Computed values

r2SCAN meta-GGA predicts that the 11 O atoms (those within 4 Å of the defect) at an O vacancy (charge +2; the missing O was bonded to 1 In, 1 Ga and 2 Zn; nearest metals Zn at 1.6 Å, In at 2.3 Å, Zn at 2.3 Å, Ga at 2.7 Å and In at 3.4 Å) in a-InGaZnO₄ obtained at a quenching rate of 270 K ps⁻¹ (remark: not checked against measurements; a learned potential made the glass; without the cell's charged background, about 0.2 eV higher per unit of positive charge) has an initial-state ⟨EB(defect) − EB(no defect)⟩ for the O 1s level of the same atoms of 0.05 eV.
PBEsol ΔSCF on r2SCAN+rVV10 geometries gives a C atom (bonded to 2 H, O and C; one of 4 alike) of intact adsorbed Si(OEt)4 on bare CoSi2(111), ending in a Si-Co-Si trilayer (coverage 0.91 per nm²) (remark: its lab check passed, but had no case like this) a C 1s core-level binding energy relative to EF (calibrated against one experimental peak) of 286.36 eV.